Calculated properties

According to DFT-PBEsol, CuPt-ordered Ga₀.₅Al₀.₅As has a bulk modulus of 71 GPa.

According to DFT-r2SCAN, SrPb₃ (Pm3̄m, cubic) (-2% (001) biaxial strain) has a mean in-plane stress, positive in tension of -1.215 GPa.

At the DFT-PBEsol level, a sheet of Bi2SSeTe (+0.75% biaxial strain in its plane) shows a lowest optical phonon at the zone centre (negative if imaginary) of 42.50 cm⁻¹.

According to PET-OMat-S (machine-learned potential), Al₄HfZrC₅ (R3m, rhombohedral) (-1.2% (0001) biaxial strain) has an energy relative to the unstrained cell of 5.001 meV/atom and a mean in-plane stress, positive in tension of -5.691 GPa.

According to DFT-PBEsol, FePtNi2 (Pmma) has a longest distance from Pt to its first shell of neighbours of 2.618 Å.

According to DFT-r2SCAN, GaAl2As3 (Cm) has an energy relative to the Cm order with 39% unlike pairs of 0.923 meV/atom.

At the PBE+D3(BJ) level, InGaZnO₄ (R3m, rhombohedral) (+1% [112̄0] uniaxial strain, lateral dimensions fixed) shows a hole mass (harmonic mean over directions) of 0.956 m_e, an energy relative to the unstrained cell of 0.944 meV/atom and a uniaxial stress, positive in tension of 2.385 GPa.

According to DFT-PBE, BAlNSb (Pmc2₁, orthorhombic) has a formation energy of -0.14 eV per atom.

At the rev-vdW-DF2 level, ordered In₀.₅Sc₀.₅N (R3m, rhombohedral) shows a hole mass (harmonic mean over directions) of 0.514 m_e.

In the lab, Li4SiO4 (P21/m) shows a formation enthalpy of -556.9 kcal/mol, or -2.683 eV/atom (298 K). At the vdW-DF-cx level, Li₄SiO₄ (Cmcm, orthorhombic) (remark: doubtful: it includes the strain energy of another functional's geometry) shows a formation energy of -2.44 eV per atom.

At the DFT-PBEsol level, CoNi2Cu (P2/m) shows a density of states within about 0.2 eV of the Fermi level of 1.313 states/eV per atom, a mean Fermi velocity of 2.371 10⁵ m/s, a spin polarisation near the Fermi level of -72.27 % and a largest spin moment on one atom of 1.633 μB.

According to GW (G0W0@PBE), TiNiSi (F-43m) (-2.4% biaxial strain in the (110) plane) has a theoretical smallest direct gap of 1.921 eV.